According to r²SCAN, a (112)-oriented tetragonal ScAl₂Si surface (P4/mmm) has an electron work function of 4.02 eV.
At the r²SCAN level, α-NdB₃O₆ shows a shear modulus of 59 GPa and a Young's modulus of 154 GPa.
At the r²SCAN level, Ba2MoN3 (Cmce) shows a crystallographic density D_x of 5.80 g/cc, a ΔE vs. competing phases of 32 meV per atom, a cohesive energy of 5.01 eV atom⁻¹ and a density of states at the Fermi level of 0.37 per eV per atom.
According to r²SCAN, a (112)-oriented tetragonal Pd₅SnSi surface (P4/mmm) (remark: on (112), with the saddle 0.77 eV below the gas) has an activation barrier E_a for dissociative adsorption of H₂S(g) calculated with the r2SCAN functional of 0.00 eV.
According to the study of doping limits (r²SCAN+rVV10, against HSE06's band edges), tetragonal Ga₄SnSb₂Te (I4̄) has a p-type dopability limit above the valence band edge of 0.09 eV and an E_C − E_F at the n-type doping limit of 0.49 eV.
At the r²SCAN+rVV10 level, the (113) surface of Cu7Au (P4/mmm) shows an electron work function of 4.81 eV.
According to r²SCAN, a (101)-oriented tetragonal ErPaO₄ surface (P4/mmm) has a surface energy per unit area of 0.98 J m-2.
At the the study of adsorption in HSE06+D4 (starting from r²SCAN's structures) level, a (110)-oriented tetragonal Al₂GeS surface (I4̄2d) shows a CO adsorption energy (HSE06+D4) of -0.66 eV.
At the r²SCAN level, a (100)-oriented triclinic CrNb₈Mo₃O₃₂ surface (P1) (nonmagnetic calculation) shows a surface energy per unit area of 0.76 J m-2.
According to r²SCAN, a (001)-oriented tetragonal ScPt₅Ge surface (P4/mmm) has a surface energy per unit area of 1.61 J m-2.
At the r²SCAN level, a (010)-oriented orthorhombic Nb₁₅OsB₁₆ surface (Cmm2) shows a surface energy per unit area of 3.25 J m-2.
At the r²SCAN+rVV10 level, mullite-type Al₅O₆(BO₃) shows a crystallographic density D_x of 2.95 g/cc, a ΔE vs. competing phases of 19 meV per atom and a cohesive energy of 6.61 eV atom⁻¹. In experiments on it, the density is 2.92 g/cm³ (ceramic, 99% dense).
According to DFT-LDA, a (301)-oriented orthorhombic Ni₃B surface (Pnma) (nonmagnetic calculation) has a surface energy per unit area of 3.05 J m-2.
According to r²SCAN, a (112̄3)-oriented rhombohedral Hf₃N surface (R3̄c) (remark: on (11−23)) has an activation barrier E_a for dissociative adsorption of H₂O(g) calculated with the r2SCAN functional of 0.00 eV.
According to r²SCAN, hexagonal Li₂Sc₃Pt₃ (P6₃/mcm) has a mean formation energy of a set of vacancies of 1.41 eV.
At the GW (G₀W₀@r²SCAN) level, tetragonal Be₂GeSiN₄ (I4̄) (start: r²SCAN) shows a calculated energy gap of 5.41 eV.
According to r²SCAN, cubic Pt₈Ga₇Sn₈Sb (F4̄3m) has a formation energy per atom of -0.52 eV atom⁻¹.
According to r²SCAN, orthorhombic Ba₂YInTe₅ (Cmc2₁) has a magnetic moment of 0.00 μB per atom.
At the the study of doping limits (r²SCAN, against HSE06's band edges) level, MgZn2Se3 (Imm2) shows a p-type dopability limit above the valence band edge of -0.13 eV, an E_C − E_F at the n-type doping limit of -0.11 eV and a higher of the two doping limits, each measured into the gap from its band edge of -0.11 eV.
At the r²SCAN level, the (11-23) surface of Mg3RuO6 (R-3) shows a surface energy per unit area of 1.13 J m-2.
According to HSE, Mg2Ge2As3P (C2) has a calculated energy gap of 1.83 eV.
According to r²SCAN, against HSE06's band edges, Fe on the Ge site in monoclinic Cu₂CdGeTeS₃ (Cm) has an E_C − E_D of 1.18 eV, an acceptor ionization energy of 0.13 eV and a distance of the deepest charge transition level from the closer band edge of 0.13 eV.
According to r²SCAN+rVV10, a neutral Pb vacancy in BaPb3Te4 (R-3m) (Pb-rich) has a formation enthalpy of 2.62 eV.
At the r²SCAN level, orthorhombic SrCO₂ (Imm2) shows a crystallographic density D_x of 3.49 g/cc and a cohesive energy of 5.63 eV atom⁻¹.